{"formula": "Hf2 Se7 Te1", "sg": "Pm", "xc": "DFT-r2SCAN", "N(E) within ~0.4 eV of EF [states/eV per atom]": 0.123, "GH [GPa]": 31.62, "aggregate Young's modulus Y (VRH) [GPa]": 75.84, "enthalpy of mixing ΔH_mix from the P4/mcc end members HfTe₄ and HfSe₄ [meV per atom]": 2.440, "Poisson's ratio (Hill)": 0.199, "longitudinal wave velocity of the polycrystalline aggregate [km/s]": 3.548}
{"formula": "Ca2 Cu1 Ir1 N1", "sg": "P4/mmm", "case": "Ru-on-Ir substitution, 1 in 6", "xc": "DFT-PBEsol", "N(E) within ~0.4 eV of EF [states/eV per atom]": 0.380}
{"formula": "Bi1 K1 S1 Te1(112̄0) surface", "sg": "R3m", "case": "6.4 Å film", "xc": "DFT-r2SCAN", "ionisation energy [eV]": 4.52}
{"formula": "Nb2MoSi", "sg": "P42/mmc", "xc": "DFT-PBEsol", "C33 [GPa]": 431.2, "C44 [GPa]": 105.2, "maximum phonon frequency at Γ (simulation cell) [cm^-1]": 308.6, "Poisson's ratio (Hill)": 0.271, "longitudinal wave velocity of the polycrystalline aggregate [km/s]": 6.764, "isotropic aggregate VS [km/s]": 3.789}
{"formula": "B4 Ca1 Nb1(112̄0) surface", "sg": "P6/mmm", "case": "6.2 Å film", "xc": "HSE12s", "N(E) within ~0.2 eV of EF [states/eV per atom]": 0.348}
{"formula": "In1 Mg1 Ni2(101̄0) surface", "sg": "P6₃/mmc", "case": "7.4 Å film", "xc": "DFT-PBEsol", "WF [eV]": 4.54}
{"formula": "Cd1 Se8 Zn3", "sg": "R3̄", "xc": "DFT-PBEsol", "crystallographic density Dx [g/cc]": 6.149, "mean nearest-neighbour (NN) spacing [Å]": 2.470, "length of lattice vector a [Å]": 8.938, "c-axis length [Å]": 11.01, "Cd–neighbour distance averaged over the 6 closest atoms [Å]": 2.777, "Zn–neighbour distance averaged over the 6 closest atoms [Å]": 2.627}
{"formula": "Cu3 Pt2", "sg": "C2/m", "case": "neutral Pt vacancy, 30-atom cell, Pt-rich", "xc": "DFT-PBEsol", "formation energy [eV]": 1.42}
{"formula": "Cd1 Hg2 Mg1 Te4", "sg": "I4̄2m", "case": "Zn-on-Hg substitution, 1 in 8", "xc": "DFT (LDA)", "remark": "doubtful: it includes the strain energy of another functional's geometry", "substitution energy E_sub [eV]": -0.29}
{"formula": "manganese aluminum", "sg": "Pm3̄m", "case": "Be-on-Mn substitution, 25% Be", "xc": "vdW-DF-cx", "N(E) within ~0.4 eV of EF [states/eV per atom]": 0.854, "spin polarization P close to the Fermi level [%]": -54.67, "net μ_spin per cell [Bohr magnetons]": 4.217, "maximum site-projected spin moment [Bohr magnetons]": 1.430}
{"formula": "Mg7 Ni1 O8", "sg": "P4/mmm", "case": "neutral O vacancy (site 3 of 4), 32-atom cell", "xc": "DFT-HSE06", "remark": "doubtful", "theoretical widest DOS gap near the Fermi level EF [eV]": 1.257}
{"formula": "Mn1 Se8 Ti4(0 0 1) surface", "sg": "F4̄3m", "case": "15.5 Å film", "xc": "DFT-r2SCAN", "magnetic moment [μ_B/atom]": 0.54}